Simulation summary

[r2SCAN+DMFT at 600 K with a fixed double counting] dicobalt arsenide (space group Amm2, No. 38), double counting: fixed, bands: r2scan, kelvin: 600: relative change in ρ at one-tenth of the assumed scattering rate = 43 %, κ_e(600 K) from paramagnetic DMFT = 11.3 W/mK
[r2SCAN+DMFT at 600 K] Sr2LaV2O7 (space group I4/mmm), double counting: following, bands: r2scan, kelvin: 600: relative change in ρ at one-tenth of the assumed scattering rate = 30 %, κ_e(600 K) from paramagnetic DMFT = 4.1 W/mK
[r2SCAN+DMFT at 600 K with J = 1.2 eV and a fixed double counting] CoFe₃As₄ (space group Pm, No. 6), j: 1.2, double counting: fixed, bands: r2scan, kelvin: 600: relative change in ρ at one-tenth of the assumed scattering rate = 25 %, κ_e(600 K) from paramagnetic DMFT = 7.4 W/mK
[r2SCAN+DMFT at 600 K with a fixed double counting] C14 MgCo2 (space group P63/mmc), double counting: fixed, bands: r2scan, kelvin: 600: relative change in ρ at one-tenth of the assumed scattering rate = 62 %
[PBEsol+DMFT at 600 K] Ti₃ScMnLiO₈ (space group R3m, No. 160), double counting: following, bands: pbesol, kelvin: 600: relative change in ρ at one-tenth of the assumed scattering rate = 57 %
[r2SCAN+DMFT at 600 K with a fixed double counting] Co₂YGe (space group Pnma, No. 62), double counting: fixed, bands: r2scan, kelvin: 600: relative change in ρ at one-tenth of the assumed scattering rate = 51 %
[r2SCAN+DMFT at 600 K with a fixed double counting] FeMn₃ (space group Pmmm, No. 47): relative change in ρ at one-tenth of the assumed scattering rate = 5 %, paramagnetic PF (DMFT, 600 K) = 0.0 μW/(cm K²), κ_e(600 K) from paramagnetic DMFT = 14.0 W/mK
[r2SCAN+DMFT at 600 K with a fixed double counting] V7WO16 (space group Fmmm), double counting: fixed, bands: r2scan, kelvin: 600: relative change in ρ at one-tenth of the assumed scattering rate = 28 %, paramagnetic PF (DMFT, 600 K) = 2.6 μW/(cm K²), κ_e(600 K) from paramagnetic DMFT = 5.5 W/mK
[r2SCAN+DMFT at 600 K with a fixed double counting] Ir₃Rh₂Fe₃ (space group P4/mmm, No. 123), double counting: fixed, bands: r2scan, kelvin: 600: relative change in ρ at one-tenth of the assumed scattering rate = 31 %, paramagnetic PF (DMFT, 600 K) = 0.0 μW/(cm K²), electronic thermal conductivity at 600 K from DMFT = 49.0 W/mK
[r2SCAN+DMFT at 600 K with a fixed double counting] Co₂CrMgP₂ (space group P2₁/m, No. 11), double counting: fixed, bands: r2scan, kelvin: 600: relative change in ρ at one-tenth of the assumed scattering rate = 6 %, κ_e(600 K) from paramagnetic DMFT = 6.0 W/mK
[r2SCAN+DMFT at 600 K with J = 1.2 eV and a fixed double counting] antiperovskite HgMn₃N (space group Pm3̄m, No. 221), j: 1.2, double counting: fixed, bands: r2scan, kelvin: 600: relative change in ρ at one-tenth of the assumed scattering rate = 1 %, paramagnetic PF (DMFT, 600 K) = 0.0 μW/(cm K²), κ_e(600 K) from paramagnetic DMFT = 6.7 W/mK
[r2SCAN+DMFT at 600 K] vanadium dioxide (space group Pbcn, No. 60), double counting: following, bands: r2scan, kelvin: 600: relative change in ρ at one-tenth of the assumed scattering rate = 11 %, κ_e(600 K) from paramagnetic DMFT = 2.4 W/mK